Simulation summary

Calculations on an O vacancy (charge +1; the missing O was bonded to 1 In, 1 Ga and 2 Zn; nearest metals Ga at 1.6 Å, In at 2.1 Å, Zn at 2.5 Å, Zn at 2.5 Å and Zn at 3.7 Å) in melt-quenched amorphous InGaZnO₄ (quench rate 3 K/ps) with HSE06 on r2SCAN geometries (remark: not checked against measurements; a learned potential made the glass; this form is never the stable one in HSE06) yield an rms EPR linewidth ΔB_rms (whole pattern, In, Ga and H hyperfine structure) of 100.0 mT, an rms width of the whole ESR spectrum from In, Ga and H hyperfine coupling with the dominant nucleus omitted of 37.4 mT and a PR_spin (fraction of cell, ≈170 atoms) of 0.032.